First-principles data

Formula; Case; Theory; Remark; net Rh gain per ALD cycle at a substrate temperature of 100 °C [atoms/nm²]
Rh-on-Rh(111) thermal ALD with Rh[MeC(NMe)2](CO)2 and H2 half-cycles; doses: 10 Pa for 2 s then 100 Pa for 10 s, with 5 s purges, Me-amd: N,N'-dimethylacetamidinate; a mean-field microkinetic model on r2SCAN+rVV10//rev-vdW-DF2 (worse than guessing on published processes); "this model missed its lab check; the model has no sink for the precursor's carbon, so any that stays limits growth; the slab's lower magnetic state isn't used; no growth of Rh; that may be false, as this functional puts deposition too far uphill; not yet steady"; 0.0078